Mo solute at the (11$\bar{2}$3)[1$\bar{1}$00] symmetrical tilt grain boundary in hcp Ru (one solute atom per 0.83 nm²) was studied in r2SCAN meta-GGA (remark: not checked against measurements; the host has moments that may be an artifact), where its E$_{seg}$^FS (substitutional site in bulk Ru → most stable site on either fracture surface, negative = bound) equals -0.29 eV.
Within r2SCAN meta-GGA, P at the Ru/TiN coincidence phase boundary, (0001) plane of Ru against the Ti-terminated (111) plane of TiN (one solute atom per 1.01 nm², matched at 16:13 surface cells, rotated by 13.9°, TiN strained by 0.3% and 0.3%) (remark: not checked against measurements; an idealized interface, with no sites tried inside the TiN; the conductor would break within itself first) is found to have a free-surface segregation energy of a solute from a substitutional site in bulk Ru to the Ru fracture surface (negative if bound) of -2.64 eV.